Calculated properties

| formula | symmetry | system | theory | result |
|---|---|---|---|---|
| C2N2O6S2 | C2/c | at 1.5 GPa | r2SCAN+D3(BJ) | distance from C to its farthest first-shell neighbor 1.296 angstrom; dilatation ΔV/V -7.592 % |
| C16H10ZnN4O2 | P-1 | P = 3 GPa | r2SCAN+D3(BJ) | distance from C to its farthest first-shell neighbor 1.429 angstrom; dilatation ΔV/V -11.45 % |
| monoclinic benzene (C6H6) | - | (001) in-plane biaxial strain of -3% | HSE06+D3 | distance from C to its farthest first-shell neighbor 1.083 angstrom; lattice strain perpendicular to the (001) planes 3.489 % |
| Si3GeC4 | Amm2 | at 12 GPa | HSE06 | distance from C to its farthest first-shell neighbor 1.957 angstrom; dilatation ΔV/V -5.090 % |
| CrLaC2 | Amm2 | P = 2 GPa | PBEsol | distance from C to its farthest first-shell neighbor 1.440 angstrom; dilatation ΔV/V -1.406 % |
| alpha-CF4 | C2/c | at 8 GPa | HSE06+D3 | distance from C to its farthest first-shell neighbor 1.320 angstrom; dilatation ΔV/V -29.07 % |
| C2MgN2Se2 | P21/c | P = 3 GPa | HSE06+D3 | distance from C to its farthest first-shell neighbor 1.162 angstrom; dilatation ΔV/V -16.80 % |
| C3H5NTe2 | P-1 | P = 2 GPa | HSE06+D3 | distance from C to its farthest first-shell neighbor 1.303 angstrom; dilatation ΔV/V -16.09 % |
| Sc4CSeS2 | P-1 | (001) in-plane biaxial strain of -2.4% | r2SCAN | distance from C to its farthest first-shell neighbor 2.368 angstrom; lattice strain perpendicular to the (001) planes 1.582 % |
| C14H4S12 | P-1 | - | r2SCAN+D3(BJ) | distance from C to its farthest first-shell neighbor 1.354 angstrom |
| CBr2Se4 | Pna21 | +0.75% uniaxial strain along [010] | HSE06+D3 | distance from C to its farthest first-shell neighbor 1.849 angstrom; mean lateral strain ε_lat -0.236 % |
| C12H4F4Cl2O2 | P-1 | P = 2 GPa | r2SCAN+D3(BJ) | distance from C to its farthest first-shell neighbor 1.386 angstrom; dilatation ΔV/V -11.39 % |
| C12H7NO3 | P-1 | P = 1 GPa | HSE06+D3 | distance from C to its farthest first-shell neighbor 1.444 angstrom; dilatation ΔV/V -6.549 % |
| C18H12N2Se2 | P-1 | P = 2 GPa | rVV10 | distance from C to its farthest first-shell neighbor 1.443 angstrom; dilatation ΔV/V -8.708 % |
| C6H6N2O2Te | P-1 | P = 1.5 GPa | r2SCAN+D3(BJ) | distance from C to its farthest first-shell neighbor 1.459 angstrom; dilatation ΔV/V -9.343 % |
| PbCO3 | Pmmn | P = 4 GPa | r2SCAN+rVV10 | distance from C to its farthest first-shell neighbor 1.302 angstrom; dilatation ΔV/V -5.099 % |
| C6Br6 | P21/c | (100) in-plane biaxial strain of -1.5% | HSE06+D3 | distance from C to its farthest first-shell neighbor 1.397 angstrom; lattice strain perpendicular to the (100) planes 1.154 % |
| C4H8N2O2Se | P-1 | P = 3 GPa | HSE06+D3 | distance from C to its farthest first-shell neighbor 1.394 angstrom; dilatation ΔV/V -14.07 % |
| C2H2N6O4 | P21/c | P = 1.5 GPa | r2SCAN+D3(BJ) | distance from C to its farthest first-shell neighbor 1.438 angstrom; dilatation ΔV/V -7.387 % |
| C3Si7 | Cm | +0.8% biaxial strain in the (001) plane | r2SCAN | distance from C to its farthest first-shell neighbor 2.017 angstrom; lattice strain perpendicular to the (001) planes -0.444 % |
| C6H9N3S2 | P21 | P = 1.5 GPa | rVV10 | distance from C to its farthest first-shell neighbor 1.691 angstrom; dilatation ΔV/V -12.92 % |
| C6H2Cl2O4 | P21/c | (001) in-plane biaxial strain of +1% | HSE06+D3 | distance from C to its farthest first-shell neighbor 1.504 angstrom; lattice strain perpendicular to the (001) planes -1.504 % |
| C2HgN2Se2 | C2/m | P = 0.5 GPa | HSE06+D3 | distance from C to its farthest first-shell neighbor 1.163 angstrom; dilatation ΔV/V -4.985 % |
| C12H12N2Te2 | P-1 | P = 2 GPa | HSE06+D3 | distance from C to its farthest first-shell neighbor 1.486 angstrom; dilatation ΔV/V -12.74 % |